Simulation summary

[HSE] AlN, Li dopant on an Al site next to a Sc dopant on an Al site, charge -1, spin 1/2, about Cs symmetry, nucleus: Sc with 5 N at 2.03 to 2.78 Å, part of the defect, 2.05 Å from the atom with the most spin (remark: not checked against measurements): ⁴⁵Sc quadrupolar coupling constant CQ = -20.4 MHz, ηQ = 0.27
[r²SCAN on HSE06 geometries] 4H-SiC (P63mc), F on C's site next to Sc on Si's site, 4H polytype, charge +1, spin 1/2, on the hexagonal site of C and the quasi-cubic site of Si, about Cs symmetry, nucleus: Sc with 4 C at 2.08 to 2.94 Å and 1 F at 2.12 Å, part of the defect, 3.0 Å from the atom with the most spin (remark: not checked against measurements): ⁴⁵Sc quadrupolar coupling constant CQ = -15.1 MHz